First-principles data

- triclinic C9H11N3S2 (space group P-1): r2SCAN+rVV10 number of 3p electrons per sulfur atom in filled states 4.0, S 3p-band center vs. VBM (occupied states) -2.12 eV
- hexagonal Ba5Ga2Al3Sn (space group P-6m2): r2SCAN ratio of absorption cross-section to particle volume for a small sphere suspended in water at wavelengths of 400 to 700 nm 15 μm²/μm³, ratio of absorption cross-section to particle volume for a small sphere suspended in water at wavelengths of 700 to 1350 nm 4.5 μm²/μm³
- orthorhombic RbYMnTe3 (space group Cmcm): r2SCAN + SOC MAE/V 0.12 MJ/m³, MAE 0.16 meV per magnetic atom
- triclinic C15H11BrO (space group P-1): r2SCAN+rVV10 C–H nearest-neighbor distance 1.08 Å, C–O nearest-neighbor distance 1.23 Å, minimum C–C interatomic distance 1.35 Å, C–Br nearest-neighbor distance 1.91 Å
- trigonal CsKIrF6 (space group P312): r2SCAN electron effective mass m_n* (density of states) 9.8 m₀, conduction band effective density of states N_c at 300 K 7.7e+20 cm^-3, energy separation to the next conduction band of the same spin 2.91 eV, opposite-spin CB edge relative to the overall CB minimum 2.73 eV, hole DOS mass m_dh 25 m₀, effective density of states at the valence band edge at 300 K 3.1e+21 cm^-3
- orthorhombic LaCoGe2 (space group Cmcm): r2SCAN second-order elastic constant C11 149 GPa, second-order elastic constant C12 55.1 GPa, second-order elastic constant C13 54.7 GPa, second-order elastic constant C22 156 GPa, second-order elastic constant C23 75.2 GPa, second-order elastic constant C33 170 GPa
- tetragonal LaCoRhSn2 (space group P4/nmm): r2SCAN magnitude of C_Q(Co) 21.1 MHz, highest Co NQR frequency 4.35 MHz, rhodium electric field gradient (V_zz) -1.17 ×10²¹ V/m², (V_xx − V_yy)/V_zz at the Rh site 0.82
- tetragonal HfTa4Mo5 (space group P4/mmm): r2SCAN Im ε_inter at ħω = 3 eV 18, Im ε_inter at ħω = 5 eV 16